Crystal, Case, Functional, Remark, "Intrinsic coercive field from the maximum slope of the switching path, forward [MV/cm]", "Intrinsic switching field from the maximum slope of the energy path, backward [MV/cm]"
polar orthorhombic Hf0.5Zr0.5O2 (space group Pca2_1) with 12.5% of the cations replaced by Y and 6.25% of the anions replaced by F, "0 GPa, one Hf14Zr14Y4O60F4 quasirandom supercell, spatially uniform +P to −P switching, cross-plane oxygen motion through Pbcm", r²SCAN, the same calculation in r2SCAN+rVV10 missed its lab check; real films switch at far lower fields, 16.2, 15.7
polar orthorhombic (Pca21) HfO2 with Ca on 6.25% of the cation sites and compensating vacancies on 3.12% of the O sites, "(001) film at 0% biaxial strain, one quasi-random Hf30Ca2O62 cell, uniform polarization reversal with oxygen crossing the cation planes, through Pbcm", r²SCAN, the same calculation in r2SCAN+rVV10 missed its lab check; real films switch at far lower fields, 20.0, 20.0
polar orthorhombic (Pca21) HfO2 with Y on 12.5% of the cation sites and compensating vacancies on 3.12% of the O sites, "(111) film at 0% biaxial strain, one quasi-random Hf28Y4O62 cell, uniform polarization reversal with oxygen crossing the cation planes, through Pbcm", r²SCAN, the same calculation in r2SCAN+rVV10 missed its lab check; real films switch at far lower fields, 24.7, 30.2
wurtzite AlN with Ca on 25% of the cation sites and Sn on 25% of the cation sites, "stress-free, one quasi-random Al24Ca12Sn12N48 cell, uniform polarization reversal through the layered hexagonal structure", DFT-LDA, the same calculation in r2SCAN+rVV10 missed its lab check; real films switch at far lower fields, 20.8, 18.0
polar Pca2₁ phase of Hf0.75Zr0.25O2 with 6.25 cat.% Ti, "0 GPa, one Hf23Zr7Ti2O64 quasirandom supercell, spatially uniform +P to −P switching, cross-plane oxygen motion through Pbcm", r2SCAN+rVV10, this method missed its lab check; real films switch at far lower fields, 15.7, 15.7
polar orthorhombic (Pca21) HfO2 with Y on 6.25% of the cation sites and Ta on 6.25% of the cation sites, "(001) film at -2% biaxial strain, one quasi-random Hf28Y2Ta2O64 cell, uniform polarization reversal with oxygen crossing the cation planes, through Pbcm", GGA-PBEsol, the same calculation in r2SCAN+rVV10 missed its lab check; real films switch at far lower fields, 21.3, 21.8
ZrO2 in space group Pca2₁ (No. 29), "(011) film, -2% biaxial strain, homogeneous switching via Pbcm with O crossing the cation planes", r²SCAN, the same calculation in r2SCAN+rVV10 missed its lab check; real films switch at far lower fields, 14.5, 14.5
"wurtzite Al0.67Sc0.33N:C,O (4.17% C and 4.17% O on an anion-site basis)", "fully relaxed, one Al32Sc16C2N44O2 SQS, uniform switching through the layered hexagonal (P6_3/mmc) structure", DFT-LDA, the same calculation in r2SCAN+rVV10 missed its lab check; real films switch at far lower fields, 8.7, 5.1